{"compound": "copper silver sulfide(100) slab", "space_group": "Pnma, No. 62", "system": "15.9 Å slab", "method": "BLYP+D3", "remark": "doubtful: it includes the strain energy of another functional's geometry", "E_surf [J/m2]": 1.54}
{"compound": "BaMgF4", "space_group": "Cmcm", "system": "(010) surface, 7.2 Å film", "method": "DFT (r2SCAN)", "E_surf [J/m2]": 0.33}
{"compound": "PuRu2Si2(100) slab", "space_group": "I4/mmm, No. 139", "system": "4.1 Å slab", "method": "PET-OMat-S (machine-learned potential)", "E_surf [J/m2]": 2.24}
{"compound": "WCo(11-20) slab", "space_group": "R-3m, No. 166", "system": "5.4 Å slab", "method": "hybrid DFT (HSE06)", "remark": "doubtful: it includes the strain energy of another functional's geometry", "E_surf [J/m2]": 2.77}
{"compound": "MgHg2S3", "space_group": "Cmc21", "system": "(100) surface, 18.4 Å film", "method": "hybrid DFT (HSE06)", "E_surf [J/m2]": 0.19}
{"compound": "iron diindium tetrasulfide(101) slab", "space_group": "I-42m, No. 121", "system": "14.8 Å slab", "method": "DFT (r2SCAN)", "remark": "doubtful: it includes the strain energy of another functional's geometry", "E_surf [J/m2]": 0.59}
{"compound": "Sr2Ga3(001) slab", "space_group": "Cmcm, No. 63", "system": "8.6 Å slab", "method": "DFT (PBEsol)", "E_surf [J/m2]": 0.90}
{"compound": "Pt2PdGe4(11-20) slab", "space_group": "R-3m, No. 166", "system": "4.0 Å slab", "method": "PET-MAD-S 1.6 (machine-learned potential)", "E_surf [J/m2]": 0.93}
{"compound": "MgCu2SiSe3Te", "space_group": "Cm", "system": "(010) surface, 12.2 Å film", "method": "DFT (r2SCAN)", "E_surf [J/m2]": 0.55}
{"compound": "silver monochloride(11-20) slab", "space_group": "R3m, No. 160", "system": "4.2 Å slab", "method": "HSE12", "remark": "doubtful: it includes the strain energy of another functional's geometry", "E_surf [J/m2]": 0.11}
{"compound": "Pd4AuIn(100) slab", "space_group": "C2/m, No. 12", "system": "16.8 Å slab", "method": "hybrid DFT (HSE06)", "remark": "doubtful: it includes the strain energy of another functional's geometry", "E_surf [J/m2]": 1.37}
{"compound": "Co2PtNi2(001) slab", "space_group": "C2/m, No. 12", "system": "8.1 Å slab", "method": "PET-OMat-S (machine-learned potential)", "E_surf [J/m2]": 2.49}
{"compound": "NiPtO3(11-20) slab", "space_group": "R-3, No. 148", "system": "10.3 Å slab", "method": "DFT (r2SCAN)", "remark": "not the ground state", "E_surf [J/m2]": 1.87}
{"compound": "Co5GeSi4", "space_group": "P4/m", "system": "(110) surface, 4.5 Å film", "method": "hybrid DFT (HSE06)", "remark": "doubtful: it includes the strain energy of another functional's geometry", "E_surf [J/m2]": 2.07}
{"compound": "Nb5Ir4Pd(101) slab", "space_group": "P4/mmm, No. 123", "system": "8.4 Å slab", "method": "r2SCAN+SOC", "remark": "doubtful: it includes the strain energy of another functional's geometry", "E_surf [J/m2]": 2.75}
{"compound": "Cd3Hg2STe4(11-20) slab", "space_group": "R3m, No. 160", "system": "9.0 Å slab", "method": "DFT (PBEsol)", "E_surf [J/m2]": 0.20}
{"compound": "Mg3ZnAl(110) slab", "space_group": "C2/m, No. 12", "system": "12.5 Å slab", "method": "DFT (PBEsol)", "E_surf [J/m2]": 0.77}
{"compound": "NbPtAu(001) slab", "space_group": "Cmcm, No. 63", "system": "11.6 Å slab", "method": "optB88-vdW", "remark": "doubtful: it includes the strain energy of another functional's geometry", "E_surf [J/m2]": 2.12}
{"compound": "ZrTa2N(100) slab", "space_group": "P4/nmm, No. 129", "system": "8.2 Å slab", "method": "PET-OMat-S (machine-learned potential)", "E_surf [J/m2]": 2.31}
{"compound": "Ta7V6(10-11) slab", "space_group": "R-3m, No. 166", "system": "8.6 Å slab", "method": "DFT (PBEsol)", "E_surf [J/m2]": 2.88}
{"compound": "KZnSb(11-20) slab", "space_group": "P-6m2, No. 187", "system": "9.0 Å slab", "method": "optPBE-vdW", "remark": "doubtful: it includes the strain energy of another functional's geometry", "E_surf [J/m2]": 0.47}
{"compound": "BaMg2Au(11-20) slab", "space_group": "R3m, No. 160", "system": "4.8 Å slab", "method": "DFT (r2SCAN)", "E_surf [J/m2]": 0.57}
{"compound": "Mg3IrGa3Ge2(10-10) slab", "space_group": "P-62m, No. 189", "system": "11.8 Å slab", "method": "DFT (PBEsol)", "E_surf [J/m2]": 0.86}
{"compound": "TiNb3C2P2", "space_group": "P3m1", "system": "(11-20) surface, 6.5 Å film", "method": "r2SCAN+SOC", "remark": "doubtful: it includes the strain energy of another functional's geometry", "E_surf [J/m2]": 2.58}